Simulation summary

We ran r²SCAN+rVV10 on PtGaSbS₆ (space group P2/c, no. 13) (ISPIN = 1) and found that its density is 5.16 g/cm³ and its cohesive energy is 3.78 eV/atom. We ran r2SCAN on Y₃CuO₅ (space group C2/m, no. 12) and found that its density is 4.87 g/cm³, its energy above competing phases is 108 meV/atom and its cohesive energy is 6.59 eV/atom.